Computed values

SnGe2O5 (P-3) by r2SCAN+rVV10 → calculated band gap 1.6 eV
gallium hafnium nitride (GaHfN) (Pm, no. 6) by r²SCAN → calculated band gap 0.0 eV